Calculated properties

formula	system	functional	remark	log10 of the forward rate constant in s⁻¹ (200 °C)	log10 of the forward rate constant in s⁻¹ (300 °C)	log10 of the forward rate constant in s⁻¹ (400 °C)
reaction NiCp(NO)* → Ni(cyclo[CCHCHCHCH])(NO)* + H* on Ni/Si-terminated NiSi(111) precovered with 5.2 Cl per nm²	1.16 nm² cell	harmonic transition-state theory on rev-vdW-DF2	this method missed its lab check on clean surfaces' barriers; the layer rearranges into a higher form than its reference, and a lower one may exist; the barrier may be too high, as the path starts above the reactants' lowest state; the search may have missed a lower arrangement of the layer; may be too fast, as any rise to the separated fragments isn't counted	-10.6	-6.4	-3.5